Computed values

formula & system & method & remark & thermochemical threshold E_th(0 K) [eV] \\
\hline
the gas-phase dissociative ionization e⁻ + TaF4Cl → TaF4 + Cl⁺ + 2 e⁻ & - & B2GP-PLYP-D3(BJ)//ωB97X-D3(BJ) & not checked against measurements & 17.20 \\
gas-phase DEA channel ZrF(NH2) + e⁻ → ZrF⁻ + NH2 & - & PBE0-D3(BJ)//ωB97X-D3(BJ) & not checked against measurements; a ground state's spin is unsure & 3.46 \\
dissociative attachment process e + ScF2 → F + ScF⁻ in the gas phase & - & CCSD(T)//ωB97X-D3(BJ) & not checked against measurements & 5.68 \\
gas-phase dissociative ionization e⁻ + RhCp(CO) → Rh(CO) + Cp⁺ + 2 e⁻ & - & ωB97M-V//ωB97X-D3(BJ) & not checked against measurements; unsure, as CCSD(T) disagrees; a ground state's spin is unsure & 11.16 \\
gas-phase dissociative ionization e⁻ + ZnMe2(NCMe) → ZnMe2⁺ + MeCN + 2 e⁻ & NCMe: acetonitrile & PBE0-D3(BJ)//ωB97X-D3(BJ) & not checked against measurements & 8.96 \\
gas-phase ion-pair formation e⁻ + SiMe2F(NHSiMe3) → SiMe2F⁻ + NHSiMe3⁺ (rearranged) + e⁻ & - & r2SCAN-D4//ωB97X-D3(BJ) & not checked against measurements & 9.66 \\
dissociative ionization of gas-phase GeF2(OH)2 by electron impact to give GeF(OH)2⁺ + F + 2e⁻ & - & B2GP-PLYP-D3(BJ)//ωB97X-D3(BJ) & not checked against measurements & 13.79 \\
dissociative attachment process e + SO2Cl → O + SOCl⁻ in the gas phase & - & CCSD(T)//ωB97X-D3(BJ) & not checked against measurements; a ground state's spin is unsure & 1.73 \\
gas-phase dissociative ionization e⁻ + RhCp(CO)(py) → Rh(CO)(py)⁺ + Cp + 2 e⁻ & py: pyridine & ωB97M-V//ωB97X-D3(BJ) & not checked against measurements; a ground state's spin is unsure & 9.38 \\
the gas-phase dissociative electron attachment e⁻ + TiHF → TiF + H⁻ & - & r2SCAN-D4//ωB97X-D3(BJ) & not checked against measurements & 2.06 \\
dissociative attachment process e + CH2Cl → Cl + CH2⁻ in the gas phase & - & CCSD(T)//ωB97X-D3(BJ) & not checked against measurements & 3.35 \\
electron-impact ion-pair formation from gas-phase SiH2Cl2 giving SiHCl2⁺ and H⁻ & - & PBE0-D3(BJ)//ωB97X-D3(BJ) & not checked against measurements & 10.98 \\